First-principles data

[PBEsol + Landauer transport] O impurity in the Σ19 (116)[1-10] symmetric tilt boundary of bcc tungsten, interstitially segregated, 3.23 solute atoms per square nanometre (remark: the same calculation in r2SCAN missed its lab check on pure metals' clean boundaries; the functionals differ widely on the added resistance; may not be converged): specific resistance added to the clean boundary's = 0.070 fΩ m², specific resistance = 1.26 fΩ m², mean electron reflection probability = 54.6 %, Landauer conductance per area = 0.4348 ×10¹⁵ S/m²